First-principles data

With rev-vdW-DF2, we obtain for a 2D sheet of Si3H (space group P-3m1, No. 164) (thickness 1 layer) a CBM depth below vacuum of 3.94 eV.